Calculated properties

Pt₄ZnCd₂Al in Fmm2 was studied in LDA (remark: doubtful: it includes the strain energy of another functional's geometry), where its energy of mixing ΔE_mix (reference states: Pt₄Zn₃Al and Pt₄Cd₃Al, both in space group I4/mmm) equals 46.41 meV atom⁻¹.